Relaxed structures from a DFT study of interstitial H near the interface of pseudomorphic Al0.25Ga0.75As on GaAs(001)

They can include metastable forms and reference structures, such as a clean host or a free molecule. Learned potentials proposed many of the starting structures, and made any amorphous part.

A periodic cell (Al12As96Ga84H, net moment 1 μB), relaxed in r2SCAN:
193
Lattice="11.3359 0 0 0 11.3359 0 0 0 34.0223" pbc="T T T"
As 1.411 1.415 0.696
As 7.079 1.415 0.695
As 4.25 4.254 0.697
As 9.918 4.254 0.695
As 1.411 7.083 0.695
As 7.079 7.083 0.696
As 4.25 9.922 0.694
As 9.918 9.922 0.697
Ga 2.831 -0.001 2.113
Ga 8.497 0 2.115
Ga 5.664 2.834 2.115
Ga 11.331 2.834 2.114
Ga 2.829 5.669 2.114
Ga 8.498 5.667 2.114
Ga 5.663 8.503 2.113
Ga 11.333 8.502 2.114
As 4.247 1.415 3.529
As 9.914 1.417 3.531
As 7.08 4.25 3.531
As 1.411 4.252 3.529
As 4.247 7.086 3.529
As 9.916 7.083 3.529
As 1.413 9.92 3.529
As 7.079 9.92 3.529
Ga 5.665 0.001 4.947
Ga 2.828 2.833 4.94
Ga 8.496 2.832 4.949
Ga 5.662 5.667 4.944
Ga 11.33 5.667 4.947
Ga 2.831 8.503 4.945
Ga 8.496 8.5 4.94
Ga 11.33 11.334 4.944
As 1.409 1.419 6.357
As 7.079 1.415 6.368
As 4.246 4.246 6.356
As 9.913 4.25 6.364
As 1.413 7.085 6.358
As 7.082 7.081 6.357
As 4.248 9.92 6.362
As 9.909 9.918 6.356
Ga 2.83 0.008 7.771
Ga 5.66 2.832 7.782
Ga 11.329 2.83 7.78
Ga 2.827 5.66 7.768
Ga 8.494 5.665 7.78
Ga 5.672 8.503 7.771
Ga 11.324 8.499 7.768
Ga 8.496 11.332 7.782
As 4.24 1.416 9.202
As 9.911 1.414 9.201
As 7.078 4.247 9.201
As 1.409 4.252 9.192
As 4.257 7.072 9.175
As 9.916 7.081 9.192
As 1.4 9.93 9.174
As 7.08 9.912 9.202
Ga 2.786 8.458 10.545
Ga 11.333 0.002 10.619
Ga 2.833 2.849 10.609
Ga 8.487 2.823 10.621
Ga 5.666 5.669 10.619
Ga 11.315 5.651 10.615
Ga 8.513 8.506 10.609
Ga 5.645 11.317 10.628
As 1.403 1.448 12.025
As 7.071 1.407 12.044
As 9.904 4.241 12.039
As 4.251 4.256 12.036
As 1.393 7.065 12.016
As 7.111 7.075 12.025
As 9.92 9.923 12.036
As 4.085 9.757 12.201
H 3.169 8.841 13.172
Ga 8.512 0.013 13.456
Ga 2.788 0.085 13.501
Ga 5.676 2.848 13.456
Ga 11.331 2.849 13.46
Ga 2.837 5.681 13.45
Ga 8.513 5.667 13.46
Ga 0.008 8.509 13.45
Ga 5.749 8.461 13.501
As 4.262 1.448 14.891
As 9.921 1.426 14.88
As 1.422 4.261 14.873
As 7.09 4.258 14.88
As 4.268 7.072 14.889
As 9.925 7.094 14.874
As 1.4 9.94 14.889
As 7.112 9.934 14.891
Ga 5.668 0.004 16.296
Ga 11.32 0.003 16.308
Ga 8.503 2.839 16.295
Ga 2.831 2.851 16.308
Ga 0.004 5.675 16.291
Ga 5.667 5.656 16.308
Ga 2.84 8.512 16.284
Ga 8.515 8.503 16.308
As 1.412 1.422 17.712
As 7.085 1.421 17.712
As 4.253 4.253 17.729
As 9.923 4.259 17.709
As 1.421 7.093 17.705
As 7.086 7.084 17.712
As 4.253 9.925 17.709
As 9.917 9.925 17.729
Ga 2.834 0.006 19.126
Ga 8.496 0.005 19.136
Ga 0 2.841 19.129
Ga 5.67 2.832 19.136
Ga 2.833 5.678 19.131
Ga 8.505 5.672 19.129
Ga 0.006 8.505 19.131
Ga 5.67 8.506 19.126
As 9.917 1.425 20.548
As 1.419 4.256 20.548
As 7.089 4.253 20.548
As 4.25 7.094 20.549
As 9.92 7.09 20.548
As 1.422 9.922 20.548
As 4.248 1.419 20.551
As 7.083 9.92 20.551
Al 0 0.005 21.957
Al 5.666 0.002 21.962
Ga 2.833 2.839 21.97
Ga 8.503 2.838 21.972
Al 0 5.672 21.96
Al 5.669 5.672 21.957
Ga 2.836 8.508 21.972
Ga 8.503 8.505 21.97
As 1.412 1.417 23.38
As 7.08 1.416 23.381
As 4.255 4.259 23.379
As 9.923 4.259 23.382
As 1.413 7.085 23.381
As 7.081 7.084 23.38
As 4.255 9.926 23.385
As 9.923 9.927 23.379
Ga 2.832 0.004 24.8
Ga 8.501 0.003 24.799
Ga -0.001 2.837 24.799
Ga 5.667 2.837 24.799
Ga 2.834 5.671 24.799
Ga 8.501 5.671 24.799
Ga -0.001 8.506 24.799
Ga 5.668 8.504 24.8
As 4.248 1.422 26.218
As 9.916 1.421 26.217
As 1.418 4.253 26.217
As 7.085 4.252 26.218
As 4.249 7.089 26.218
As 9.917 7.09 26.217
As 1.417 9.921 26.218
As 7.086 9.92 26.218
Al 5.667 0.002 27.627
Al 11.334 0.003 27.628
Ga 2.833 2.837 27.639
Ga 8.5 2.836 27.639
Al 5.667 5.67 27.628
Al 11.334 5.67 27.627
Ga 2.832 8.504 27.639
Ga 8.501 8.504 27.639
As 1.411 1.415 29.049
As 7.079 1.415 29.049
As 4.253 4.257 29.049
As 9.921 4.257 29.049
As 1.411 7.083 29.049
As 7.079 7.083 29.049
As 4.253 9.925 29.049
As 9.921 9.925 29.049
Ga 2.831 0.002 30.468
Ga 8.499 0.001 30.468
Ga 5.665 2.836 30.468
Ga 11.333 2.836 30.468
Ga 2.832 5.67 30.468
Ga 8.499 5.67 30.468
Ga 5.666 8.504 30.468
Ga 11.333 8.504 30.468
As 4.247 1.42 31.886
As 9.915 1.419 31.886
As 1.415 4.252 31.886
As 7.083 4.252 31.886
As 4.248 7.087 31.886
As 9.915 7.087 31.886
As 1.415 9.92 31.886
As 7.083 9.919 31.886
Al 5.665 0.001 33.297
Al 11.333 0.001 33.298
Ga 2.83 2.835 33.306
Ga 8.498 2.835 33.305
Al 5.665 5.669 33.298
Al 11.332 5.669 33.298
Ga 2.831 8.503 33.304
Ga 8.499 8.503 33.306

A periodic cell (Al12As96Ga84H, charge -1), relaxed in r2SCAN:
193
Lattice="11.3359 0 0 0 11.3359 0 0 0 34.0223" pbc="T T T"
As 1.415 1.414 0.696
As 7.083 1.413 0.695
As 4.255 4.253 0.697
As 9.922 4.253 0.696
As 1.414 7.082 0.694
As 7.083 7.081 0.696
As 4.255 9.921 0.696
As 9.922 9.921 0.696
Ga 2.835 0 2.12
Ga 8.502 0 2.119
Ga 0.001 2.834 2.12
Ga 5.669 2.833 2.12
Ga 2.833 5.669 2.119
Ga 8.502 5.667 2.12
Ga 0.001 8.501 2.119
Ga 5.668 8.501 2.12
As 4.253 1.416 3.533
As 9.92 1.417 3.531
As 1.417 4.253 3.531
As 7.085 4.25 3.532
As 4.25 7.084 3.531
As 9.92 7.084 3.531
As 1.417 9.919 3.531
As 7.085 9.919 3.531
Ga 0.001 0 4.952
Ga 2.837 2.838 4.952
Ga 8.504 2.834 4.955
Ga -0.001 5.667 4.955
Ga 5.664 5.665 4.953
Ga 2.835 8.503 4.954
Ga 8.503 8.502 4.952
Ga 5.668 11.334 4.956
As 1.417 1.421 6.356
As 7.086 1.417 6.364
As 4.252 4.25 6.37
As 9.918 4.252 6.368
As 1.418 7.084 6.363
As 7.081 7.085 6.356
As 4.25 9.919 6.368
As 9.918 9.92 6.364
Ga 2.836 0.015 7.785
Ga 8.502 0.001 7.79
Ga 0.008 2.835 7.788
Ga 5.672 2.83 7.795
Ga 2.832 5.67 7.794
Ga 8.487 5.666 7.785
Ga 0.001 8.501 7.783
Ga 5.667 8.494 7.788
As 4.248 1.424 9.206
As 9.922 1.419 9.196
As 1.434 4.233 9.201
As 7.077 4.254 9.206
As 4.269 7.068 9.201
As 9.908 7.085 9.183
As 1.417 9.93 9.183
As 7.083 9.916 9.196
Ga 5.667 0.002 10.617
Ga 11.335 -0.001 10.62
Ga 8.499 2.835 10.617
Ga 11.326 5.652 10.582
Ga 2.85 8.512 10.583
Ga 8.503 8.503 10.62
Ga 2.905 2.889 10.671
Ga 5.612 5.597 10.671
As 1.369 7.132 11.931
As 1.433 1.421 12.006
As 7.068 1.434 12.031
As 9.92 4.253 12.031
As 7.081 7.069 12.006
As 4.249 9.918 12.032
As 9.899 9.938 12.036
As 4.125 4.377 12.16
Ga 8.484 0.018 13.443
Ga 11.332 2.803 13.43
Ga 5.611 2.891 13.383
Ga 0.003 8.498 13.438
Ga 5.7 8.506 13.43
Ga 2.828 0.011 13.452
Ga 8.491 5.673 13.452
Ga 2.413 6.089 13.864
H 1.458 7.047 14.813
As 4.275 1.417 14.851
As 9.912 1.411 14.867
As 1.385 4.15 14.906
As 7.087 4.226 14.851
As 4.352 7.118 14.906
As 9.912 7.082 14.861
As 1.421 9.925 14.86
As 7.092 9.925 14.867
Ga 0.008 -0.001 16.271
Ga 2.853 2.792 16.29
Ga 8.507 2.836 16.283
Ga 5.711 5.649 16.286
Ga 0.015 5.658 16.265
Ga 2.842 8.485 16.267
Ga 8.502 8.494 16.276
Ga 5.665 11.331 16.279
As 1.415 1.405 17.716
As 7.085 1.412 17.697
As 4.255 4.251 17.695
As 9.91 4.261 17.712
As 1.42 7.077 17.709
As 7.094 7.083 17.717
As 4.243 9.93 17.711
As 9.927 9.914 17.696
Ga 2.839 -0.001 19.13
Ga 5.668 2.833 19.109
Ga 11.328 2.838 19.11
Ga 2.834 5.667 19.117
Ga 8.502 5.663 19.13
Ga 0.007 8.494 19.115
Ga 5.664 8.51 19.11
Ga 8.506 11.332 19.108
As 4.252 1.424 20.547
As 9.919 1.414 20.539
As 1.42 4.245 20.54
As 7.081 4.246 20.547
As 4.255 7.085 20.54
As 9.921 7.086 20.547
As 1.419 9.914 20.547
As 7.09 9.916 20.539
Al 5.671 -0.001 21.946
Al 0.005 5.666 21.948
Al 0.001 11.334 21.949
Ga 2.834 2.835 21.961
Ga 8.502 2.83 21.956
Al 5.667 5.668 21.951
Ga 2.836 8.497 21.958
Ga 8.503 8.501 21.959
As 1.414 1.411 23.376
As 7.083 1.411 23.376
As 4.254 4.256 23.379
As 9.924 4.252 23.373
As 1.416 7.078 23.378
As 7.083 7.08 23.376
As 4.257 9.921 23.373
As 9.924 9.922 23.377
Ga 0.001 2.833 24.791
Ga 5.669 2.833 24.791
Ga 2.835 5.667 24.795
Ga 8.504 5.666 24.79
Ga 0.002 8.501 24.79
Ga 5.669 8.501 24.791
Ga 2.836 11.334 24.79
Ga 8.503 11.335 24.793
As 4.251 1.417 26.214
As 9.919 1.417 26.215
As 1.418 4.248 26.216
As 7.088 4.248 26.214
As 4.251 7.086 26.216
As 9.919 7.085 26.214
As 1.42 9.916 26.214
As 7.087 9.916 26.215
Al 5.669 -0.001 27.624
Ga 2.835 2.832 27.634
Ga 8.503 2.833 27.634
Al 0.001 5.667 27.624
Al 5.67 5.667 27.623
Ga 2.835 8.501 27.635
Ga 8.503 8.5 27.634
Al 0.002 11.335 27.623
As 1.414 1.412 29.047
As 7.082 1.412 29.047
As 4.256 4.254 29.046
As 9.924 4.254 29.047
As 1.414 7.08 29.047
As 7.082 7.08 29.047
As 4.256 9.922 29.048
As 9.924 9.922 29.046
Ga 2.835 -0.001 30.467
Ga 0.001 2.833 30.466
Ga 5.669 2.833 30.466
Ga 2.835 5.667 30.466
Ga 8.503 5.667 30.467
Ga 0.001 8.501 30.466
Ga 5.669 8.501 30.466
Ga 8.503 11.335 30.466
As 4.251 1.417 31.886
As 9.919 1.417 31.885
As 1.419 4.249 31.885
As 7.087 4.249 31.886
As 4.251 7.085 31.885
As 9.919 7.085 31.885
As 1.419 9.918 31.885
As 7.087 9.917 31.885
Al 0.001 -0.001 33.3
Al 5.669 -0.001 33.299
Ga 2.835 2.833 33.309
Ga 8.503 2.833 33.308
Al 0.001 5.667 33.299
Al 5.669 5.667 33.3
Ga 2.835 8.502 33.308
Ga 8.503 8.501 33.309

A periodic cell (Al12As96Ga84H, charge -1), relaxed in r2SCAN:
193
Lattice="11.3359 0 0 0 11.3359 0 0 0 34.0223" pbc="T T T"
As 1.413 1.415 0.696
As 7.081 1.414 0.697
As 4.252 4.253 0.696
As 9.92 4.253 0.697
As 1.413 7.082 0.697
As 7.081 7.082 0.696
As 4.252 9.921 0.696
As 9.92 9.921 0.696
Ga 2.832 0 2.117
Ga 5.665 2.833 2.119
Ga 11.334 2.833 2.118
Ga 2.832 5.666 2.118
Ga 8.5 5.667 2.118
Ga 5.667 8.501 2.117
Ga 11.333 8.501 2.118
Ga 8.499 11.334 2.119
As 4.248 1.415 3.533
As 9.917 1.415 3.531
As 1.414 4.25 3.533
As 7.082 4.25 3.531
As 4.25 7.082 3.53
As 9.917 7.083 3.533
As 1.413 9.92 3.53
As 7.082 9.917 3.533
Ga 2.831 8.501 4.947
Ga 2.83 2.831 4.954
Ga 8.499 2.832 4.95
Ga 5.666 5.666 4.953
Ga 11.334 5.667 4.953
Ga 8.498 8.499 4.954
Ga 5.664 11.333 4.953
Ga 11.333 11.335 4.953
As 1.412 1.415 6.367
As 7.082 1.415 6.363
As 4.248 4.249 6.365
As 9.915 4.248 6.363
As 1.417 7.086 6.361
As 7.082 7.081 6.367
As 4.245 9.915 6.362
As 9.915 9.917 6.365
Ga 5.665 2.83 7.787
Ga 11.329 2.833 7.789
Ga 2.832 5.669 7.784
Ga 8.5 5.662 7.789
Ga 0 8.501 7.784
Ga 5.66 8.498 7.786
Ga 2.829 11.329 7.787
Ga 8.497 11.334 7.787
As 4.247 1.41 9.193
As 9.912 1.415 9.2
As 7.082 4.245 9.2
As 1.412 4.255 9.192
As 4.248 7.079 9.201
As 9.922 7.081 9.192
As 1.41 9.917 9.201
As 7.077 9.916 9.193
Ga -0.001 0.007 10.629
Ga 2.825 2.829 10.605
Ga 8.494 2.827 10.629
Ga 5.674 5.668 10.629
Ga 11.334 5.667 10.626
Ga 2.83 8.499 10.621
Ga 8.496 8.494 10.605
Ga 5.655 11.324 10.622
As 1.421 1.427 12.028
As 7.074 1.407 12.038
As 4.248 4.234 12.016
As 9.915 4.248 12.036
As 1.413 7.082 12.042
As 7.094 7.09 12.028
As 4.241 9.91 12.031
As 9.9 9.917 12.016
Ga 2.821 5.625 13.446
Ga 11.292 8.49 13.446
Ga 0 2.831 13.455
Ga 5.655 2.827 13.463
Ga 8.498 5.669 13.455
Ga 5.65 8.49 13.474
Ga 2.821 11.318 13.474
Ga 8.494 11.324 13.463
As 4.291 6.976 14.831
As 1.307 9.96 14.83
As 4.241 1.42 14.879
As 9.903 1.426 14.87
As 7.093 4.237 14.869
As 1.396 4.251 14.885
As 9.918 7.065 14.885
H 4.169 9.839 14.921
As 7.087 9.91 14.879
Ga 3.224 8.893 15.892
Ga 11.291 0.008 16.301
Ga 2.833 2.842 16.288
Ga 8.519 2.852 16.297
Ga 5.675 5.624 16.301
Ga 0.066 5.735 16.346
Ga 8.509 8.502 16.288
Ga 5.66 11.329 16.303
As 1.557 7.227 17.576
As 1.411 1.412 17.704
As 7.099 1.432 17.703
As 4.238 4.25 17.728
As 9.944 4.277 17.697
As 7.079 7.081 17.704
As 9.916 9.907 17.727
As 4.293 9.961 17.806
Ga 8.501 0.005 19.121
Ga 0.004 2.844 19.116
Ga 5.672 2.834 19.121
Ga 2.779 5.728 19.061
Ga 8.511 5.673 19.116
Ga 0.059 8.448 19.061
Ga 2.819 0.011 19.156
Ga 5.679 8.488 19.156
As 9.922 1.423 20.542
As 1.428 4.267 20.528
As 7.09 4.256 20.542
As 4.238 7.069 20.544
As 9.934 7.097 20.528
As 1.4 9.907 20.544
As 4.251 1.432 20.558
As 7.099 9.92 20.558
Al 0.001 0 21.949
Al 0.001 5.67 21.938
Al 5.667 5.67 21.949
Al 5.668 0.001 21.953
Ga 8.505 2.838 21.956
Ga 2.835 2.856 21.957
Ga 2.836 8.505 21.951
Ga 8.523 8.504 21.957
As 1.416 1.42 23.37
As 7.083 1.417 23.377
As 4.258 4.262 23.384
As 9.926 4.259 23.374
As 1.414 7.083 23.372
As 7.087 7.085 23.37
As 4.254 9.923 23.377
As 9.928 9.927 23.384
Ga 2.834 0.005 24.787
Ga 8.502 0.003 24.792
Ga 0.002 2.836 24.787
Ga 5.67 2.836 24.792
Ga 2.833 5.675 24.791
Ga 8.503 5.671 24.787
Ga 0.006 8.503 24.791
Ga 5.672 8.503 24.787
As 4.25 1.419 26.215
As 9.92 1.422 26.215
As 1.419 4.252 26.214
As 7.088 4.253 26.215
As 4.252 7.09 26.215
As 9.919 7.088 26.214
As 1.421 9.921 26.215
As 7.086 9.919 26.215
Al 0.001 0.002 27.622
Al 5.668 0.001 27.623
Ga 2.834 2.836 27.631
Ga 8.503 2.837 27.632
Al 0 5.669 27.622
Al 5.669 5.67 27.622
Ga 2.837 8.506 27.633
Ga 8.503 8.503 27.631
As 1.413 1.415 29.047
As 7.082 1.415 29.047
As 4.255 4.256 29.047
As 9.923 4.257 29.048
As 1.414 7.083 29.046
As 7.082 7.083 29.047
As 4.256 9.925 29.05
As 9.923 9.924 29.047
Ga 2.833 0.001 30.466
Ga 8.502 0.001 30.464
Ga 0 2.835 30.465
Ga 5.668 2.835 30.464
Ga 2.833 5.669 30.464
Ga 8.502 5.669 30.465
Ga 0 8.503 30.464
Ga 5.668 8.502 30.466
As 4.25 1.419 31.886
As 9.917 1.418 31.886
As 1.417 4.251 31.885
As 7.085 4.251 31.886
As 4.25 7.086 31.886
As 9.918 7.087 31.885
As 1.417 9.919 31.886
As 7.085 9.919 31.886
Al 5.667 0 33.298
Al 11.334 0 33.298
Ga 2.833 2.834 33.306
Ga 8.501 2.834 33.307
Al -0.001 5.668 33.298
Al 5.667 5.668 33.298
Ga 2.833 8.502 33.307
Ga 8.501 8.502 33.306

A periodic cell (Al12As96Ga84H, charge +1), relaxed in HSE06:
193
Lattice="11.3359 0 0 0 11.3359 0 0 0 34.0223" pbc="T T T"
As 1.417 1.41 0.688
As 7.085 1.41 0.688
As 4.257 4.251 0.689
As 9.925 4.25 0.686
As 1.417 7.077 0.688
As 7.085 7.078 0.688
As 4.259 9.917 0.684
As 9.925 9.919 0.689
Ga 0.003 2.83 2.1
Ga 5.672 2.83 2.1
Ga 2.837 5.663 2.101
Ga 8.506 5.663 2.099
Ga 0.003 8.497 2.1
Ga 5.671 8.498 2.1
Ga 2.84 11.329 2.095
Ga 8.506 11.332 2.101
As 4.256 1.408 3.516
As 9.924 1.413 3.521
As 1.42 4.245 3.521
As 7.091 4.245 3.519
As 4.256 7.08 3.52
As 9.924 7.078 3.519
As 1.425 9.913 3.516
As 7.089 9.914 3.52
Ga 2.837 2.821 4.922
Ga 8.508 2.83 4.931
Ga 0.003 5.661 4.931
Ga 5.674 5.662 4.926
Ga 2.838 8.495 4.929
Ga 8.507 8.495 4.926
Ga 0.012 11.332 4.922
Ga 5.674 11.331 4.928
As 4.259 4.234 6.338
As 7.093 7.076 6.348
As 4.255 9.914 6.35
As 9.935 9.911 6.338
As 1.421 1.412 6.354
As 7.092 1.411 6.352
As 9.925 4.244 6.356
As 1.422 7.077 6.352
Ga 2.835 5.638 7.742
Ga 5.674 8.495 7.748
Ga 8.531 11.334 7.741
Ga 0.006 2.827 7.767
Ga 5.676 2.832 7.758
Ga 8.508 5.661 7.764
Ga 0.001 8.493 7.758
Ga 2.839 11.33 7.758
As 4.249 1.419 9.184
As 9.925 1.411 9.192
As 1.422 4.243 9.192
As 7.091 4.242 9.187
As 4.264 7.047 9.153
As 9.927 7.078 9.187
As 1.414 9.92 9.184
As 7.123 9.904 9.153
Ga 5.753 0.044 10.526
Ga 2.788 8.417 10.527
Ga 8.506 2.831 10.604
Ga 2.857 2.851 10.609
Ga 0.001 5.662 10.604
Ga 5.677 5.657 10.599
Ga 8.512 8.492 10.6
Ga 11.318 11.312 10.609
As 4.468 9.701 11.803
As 7.089 1.423 12.039
As 1.366 1.467 12.011
As 4.249 4.269 12.035
As 9.909 4.26 12.026
As 1.409 7.08 12.039
As 7.114 7.055 12.023
As 9.9 9.92 12.035
H 3.586 10.588 12.68
Ga 5.669 2.861 13.436
Ga 11.308 8.499 13.436
Ga 8.498 0.006 13.462
Ga 11.296 2.873 13.468
Ga 2.827 5.671 13.462
Ga 8.51 5.658 13.463
Ga 5.74 8.429 13.495
Ga 2.51 0.323 13.791
As 9.905 1.427 14.884
As 4.278 1.482 14.936
As 1.407 4.263 14.884
As 7.077 4.256 14.881
As 4.238 7.088 14.882
As 9.912 7.092 14.881
As 1.352 9.89 14.935
As 7.081 9.93 14.882
Ga 11.283 0.016 16.348
Ga 8.489 2.843 16.309
Ga 5.662 5.675 16.306
Ga 11.326 5.679 16.307
Ga 2.846 8.505 16.331
Ga 8.493 8.507 16.308
Ga 5.664 11.323 16.329
Ga 2.816 2.885 16.351
As 1.404 1.427 17.727
As 7.074 1.424 17.722
As 4.252 4.281 17.743
As 9.911 4.26 17.717
As 1.407 7.092 17.722
As 7.077 7.09 17.719
As 4.243 9.928 17.738
As 9.89 9.919 17.743
Ga 11.322 2.847 19.148
Ga 8.495 5.674 19.143
Ga 2.82 0.013 19.154
Ga 8.482 0.01 19.159
Ga 5.661 2.84 19.15
Ga 2.822 5.687 19.159
Ga 5.666 8.503 19.151
Ga 11.329 8.508 19.151
As 4.242 1.426 20.561
As 9.909 1.426 20.56
As 1.409 4.258 20.56
As 7.081 4.257 20.558
As 4.244 7.097 20.566
As 9.91 7.09 20.558
As 1.409 9.925 20.561
As 7.074 9.922 20.566
Al 5.657 0.006 21.976
Al 11.327 0.007 21.973
Ga 2.825 2.842 21.987
Ga 8.495 2.842 21.987
Al 5.662 5.673 21.973
Al 11.327 5.674 21.973
Ga 2.827 8.512 21.99
Ga 8.496 8.506 21.987
As 1.406 1.417 23.387
As 7.074 1.417 23.387
As 4.25 4.261 23.387
As 9.918 4.261 23.389
As 1.406 7.085 23.387
As 7.075 7.084 23.388
As 4.249 9.93 23.392
As 9.918 9.928 23.387
Ga 2.827 0.006 24.811
Ga 8.496 0.004 24.808
Ga 5.662 2.838 24.809
Ga 11.331 2.838 24.809
Ga 2.829 5.673 24.808
Ga 8.497 5.672 24.809
Ga 5.663 8.506 24.809
Ga 11.331 8.506 24.809
As 4.247 1.421 26.223
As 9.915 1.42 26.222
As 1.414 4.253 26.222
As 7.082 4.253 26.223
As 4.247 7.088 26.222
As 9.915 7.088 26.222
As 1.413 9.921 26.223
As 7.082 9.921 26.222
Al 5.665 0.002 27.631
Al 11.332 0.002 27.632
Ga 2.831 2.837 27.643
Ga 8.499 2.836 27.643
Al 5.665 5.67 27.631
Al 11.333 5.67 27.631
Ga 2.831 8.504 27.643
Ga 8.499 8.504 27.643
As 1.411 1.413 29.049
As 7.079 1.413 29.049
As 4.254 4.256 29.049
As 9.922 4.256 29.049
As 1.411 7.081 29.049
As 7.079 7.08 29.049
As 4.254 9.924 29.049
As 9.922 9.924 29.049
Ga 2.833 0 30.465
Ga 8.501 0 30.465
Ga -0.001 2.834 30.465
Ga 5.667 2.834 30.465
Ga 2.833 5.668 30.465
Ga 8.501 5.668 30.465
Ga -0.001 8.502 30.465
Ga 5.667 8.502 30.465
As 4.252 1.415 31.883
As 9.92 1.415 31.883
As 1.418 4.249 31.883
As 7.085 4.249 31.884
As 4.252 7.082 31.883
As 9.92 7.083 31.883
As 1.417 9.917 31.884
As 7.086 9.917 31.883
Ga 2.835 2.832 33.297
Ga 8.503 2.832 33.297
Al 0.002 5.666 33.29
Al 5.669 5.666 33.291
Ga 2.835 8.499 33.296
Ga 8.503 8.5 33.297
Al 0.001 11.334 33.291
Al 5.67 11.334 33.289

A periodic cell (Al12As96Ga84H, net moment 1 μB), relaxed in HSE06:
193
Lattice="11.3359 0 0 0 11.3359 0 0 0 34.0223" pbc="T T T"
As 1.418 1.407 0.688
As 7.088 1.406 0.689
As 4.259 4.248 0.69
As 9.928 4.247 0.685
As 1.419 7.074 0.689
As 7.086 7.075 0.688
As 4.265 9.911 0.682
As 9.927 9.917 0.69
Ga 0.005 2.828 2.106
Ga 5.674 2.825 2.106
Ga 2.839 5.66 2.109
Ga 8.508 5.66 2.101
Ga 0.007 8.494 2.106
Ga 5.675 8.493 2.108
Ga 2.846 11.322 2.093
Ga 8.508 11.329 2.109
As 4.261 1.396 3.513
As 9.928 1.409 3.524
As 1.423 4.24 3.524
As 7.096 4.241 3.517
As 4.26 7.074 3.525
As 9.927 7.072 3.517
As 1.436 9.908 3.513
As 7.094 9.908 3.525
Ga 2.84 2.806 4.924
Ga 8.51 2.827 4.939
Ga 0.005 5.659 4.939
Ga 5.68 5.653 4.934
Ga 2.843 8.491 4.94
Ga 8.515 8.488 4.934
Ga 0.026 11.328 4.924
Ga 5.677 11.325 4.94
As 4.267 4.21 6.329
As 9.958 9.901 6.329
As 1.426 1.406 6.361
As 7.098 1.405 6.354
As 9.928 4.24 6.36
As 1.427 7.07 6.354
As 7.098 7.07 6.351
As 4.26 9.909 6.359
Ga 2.843 5.614 7.729
Ga 8.554 11.325 7.729
Ga 0.008 2.824 7.782
Ga 5.676 2.816 7.776
Ga 8.512 5.657 7.777
Ga 0.016 8.493 7.776
Ga 5.682 8.487 7.766
Ga 2.844 11.325 7.777
As 4.261 7.016 9.13
As 7.153 9.907 9.13
As 4.252 1.408 9.204
As 9.926 1.405 9.194
As 1.428 4.242 9.194
As 7.092 4.236 9.192
As 9.933 7.077 9.192
As 1.424 9.917 9.204
Ga 5.765 0.005 10.525
Ga 2.828 8.403 10.525
Ga 2.836 2.835 10.631
Ga 8.505 2.823 10.616
Ga 0.01 5.664 10.616
Ga 5.675 5.655 10.607
Ga 8.514 8.494 10.607
Ga 11.334 11.333 10.631
As 4.574 9.594 11.714
As 7.077 1.417 12.041
As 1.351 1.481 12.046
As 4.248 4.26 12.04
As 9.911 4.258 12.03
As 7.127 7.041 12.023
As 1.416 7.092 12.041
As 9.909 9.921 12.04
H 3.574 10.598 12.664
Ga 8.496 0.007 13.462
Ga 5.652 2.844 13.462
Ga 11.296 2.873 13.469
Ga 2.826 5.674 13.462
Ga 8.517 5.652 13.456
Ga 5.747 8.423 13.471
Ga 11.326 8.517 13.462
Ga 2.626 0.208 13.662
As 9.897 1.433 14.888
As 4.236 1.494 14.949
As 1.401 4.272 14.888
As 7.072 4.263 14.88
As 4.234 7.103 14.879
As 9.906 7.098 14.88
As 1.34 9.933 14.948
As 7.068 9.935 14.879
Ga 5.643 0.014 16.306
Ga 11.275 0.019 16.346
Ga 8.479 2.848 16.305
Ga 2.815 2.894 16.349
Ga 5.651 5.683 16.299
Ga 11.322 5.69 16.302
Ga 2.82 8.527 16.309
Ga 8.487 8.519 16.301
As 1.394 1.437 17.727
As 7.064 1.429 17.723
As 9.905 4.267 17.716
As 1.402 7.104 17.723
As 7.069 7.098 17.716
As 4.236 9.936 17.727
As 4.24 4.298 17.751
As 9.875 9.932 17.751
Ga 2.814 0.019 19.141
Ga 5.652 2.851 19.141
Ga 11.317 2.852 19.143
Ga 8.488 5.681 19.134
Ga 5.655 8.514 19.139
Ga 11.319 8.518 19.141
Ga 8.466 0.017 19.158
Ga 2.816 5.703 19.158
As 4.235 1.432 20.559
As 9.901 1.433 20.561
As 1.402 4.267 20.561
As 7.074 4.264 20.558
As 4.239 7.11 20.571
As 9.904 7.096 20.558
As 1.403 9.933 20.559
As 7.061 9.929 20.571
Al 5.647 0.014 21.974
Al 11.321 0.014 21.967
Ga 2.819 2.848 21.978
Ga 8.489 2.849 21.981
Al 5.657 5.681 21.968
Al 11.321 5.681 21.97
Ga 2.82 8.523 21.985
Ga 8.489 8.513 21.979
As 1.401 1.423 23.387
As 7.069 1.423 23.387
As 4.245 4.266 23.386
As 9.912 4.267 23.39
As 1.401 7.092 23.387
As 7.07 7.09 23.389
As 4.242 9.938 23.396
As 9.913 9.933 23.386
Ga 2.821 0.013 24.809
Ga 8.492 0.009 24.804
Ga 5.657 2.844 24.805
Ga 11.326 2.843 24.805
Ga 2.824 5.678 24.804
Ga 8.492 5.677 24.807
Ga 5.658 8.511 24.806
Ga 11.326 8.512 24.805
As 4.243 1.425 26.224
As 9.911 1.423 26.222
As 1.411 4.257 26.222
As 7.078 4.257 26.223
As 4.243 7.091 26.223
As 9.912 7.092 26.223
As 1.409 9.925 26.224
As 7.079 9.925 26.223
Al 5.662 0.005 27.63
Al 11.329 0.005 27.631
Ga 2.828 2.84 27.642
Ga 8.496 2.839 27.641
Al 5.662 5.673 27.631
Al 11.33 5.673 27.63
Ga 2.828 8.507 27.641
Ga 8.496 8.507 27.641
As 1.409 1.414 29.049
As 7.077 1.414 29.049
As 4.253 4.257 29.049
As 9.921 4.257 29.049
As 1.409 7.082 29.049
As 7.078 7.082 29.049
As 4.253 9.925 29.049
As 9.921 9.925 29.049
Ga 2.832 0.001 30.467
Ga 8.5 0.001 30.465
Ga 5.666 2.835 30.466
Ga 11.334 2.835 30.466
Ga 2.832 5.668 30.465
Ga 8.5 5.669 30.467
Ga 5.666 8.502 30.466
Ga 11.334 8.503 30.467
As 4.252 1.415 31.885
As 9.92 1.414 31.883
As 1.418 4.248 31.883
As 7.085 4.248 31.885
As 4.252 7.081 31.882
As 9.92 7.083 31.884
As 1.418 9.916 31.885
As 7.087 9.916 31.882
Ga 2.836 2.831 33.301
Ga 8.504 2.829 33.3
Al 0.003 5.665 33.292
Al 5.669 5.664 33.294
Ga 2.836 8.495 33.299
Ga 8.504 8.499 33.302
Al 0.001 11.333 33.294
Al 5.673 11.332 33.291
